* Ga2In2Y (I4/mmm, No. 139): N12 formation energy from the elements -0.11 eV per atom
* Mg2YAg (F-43m): GGA-PBEsol (remark: without LO-TO splitting) highest optical phonon frequency at Γ 250 cm^-1
* YLa3GePTe2 (Pm, No. 6): PET-OMat-S (machine-learned potential) V/N 30.5 Å³ per atom
* AlGaSc2 (Fm-3m, No. 225): GGA-PBEsol V/N 18.4 Å³ per atom
* Ti5HfN6 (P4/mmm, No. 123): r²SCAN formation energy from the elements -1.92 eV per atom
* Ir3Mn (P4/mmm, No. 123), under biaxial strain of +2.25% in the (110) plane: GGA-PBEsol (remark: not the ground state) V/N 13.9 Å³ per atom
* WCd2MgO6 (R3, No. 146), at 5 GPa: OFR2 V/N 11.2 Å³ per atom
* Fr2KScI6 (Fm-3m): GGA-PBEsol polycrystalline Poisson's ratio ν (Hill average) 0.358
* InAg2 (Pmmn, No. 59): HSE (remark: doubtful: it includes the strain energy of another functional's geometry) formation energy from the elements -0.03 eV per atom
* NiTe (R-3m, No. 166), uniaxial [1-100] strain of -1%: r²SCAN+D3(BJ) mean transverse strain ε_trans 0.295 %
* InZn3Zr2 (Pmm2, No. 25): r²SCAN+SOC V/N 18.3 Å³ per atom
* W4Nb2TaAg (C2/m, No. 12): GGA-PBEsol electrical resistivity at 300 K 26.4 μΩ cm
* Gd2AsO2 (I4/mmm, No. 139): r²SCAN DOS within ~0.2 eV of EF 0.165 states/eV per atom, spin polarisation near the Fermi level -2.01 %, VRH shear modulus G 30.89 GPa, VRH-averaged elastic modulus E 81.94 GPa, C11 150.4 GPa, C12 67.56 GPa
* AlSc2YN4 (Pmmm, No. 47): RPA@r²SCAN formation energy from the elements -1.75 eV per atom
* Cu2SiS3 (Imm2, No. 44): r²SCAN+D4 V/N 17.2 Å³ per atom
* Ti2Se (P63/mmc): GGA-PBEsol DOS within ~0.2 eV of EF 0.603 states/eV per atom
* CuNb2S5O (P1): HSE formation energy from the elements -0.85 eV per atom
* CaCu5-type Pt5Sr, under biaxial strain of +2.4% in the (10-10) plane: WC DOS within ~0.2 eV of EF 0.645 states/eV per atom, strain energy 20.28 meV atom⁻¹, average in-plane stress (tensile positive) 7.123 GPa
* HgZrSe2 (R3m, No. 160): GGA-PBEsol min. optical phonon freq. at Γ (imag. as negative) 17.63 cm^-1
* antifluorite Li2Te (Fm-3m), -1.5% biaxial strain in the (001) plane: r²SCAN+D3(BJ) static relative permittivity 7.5
* Cs2HgBr (Cmcm): AM05 DOS within ~0.4 eV of EF 0.427 states/eV per atom
* RbCsGeCl4 (I4mm, No. 107): TPSSh V/N 33.4 Å³ per atom
* Tl2SrO2 (R-3m, No. 166): OFR2 (remark: doubtful) harmonic average of the effective mass of holes over crystal directions 0.685 mₑ
* Al3CuNiLiY3 (P-6, No. 174): PET-OMat-S (machine-learned potential) incompressibility 67 GPa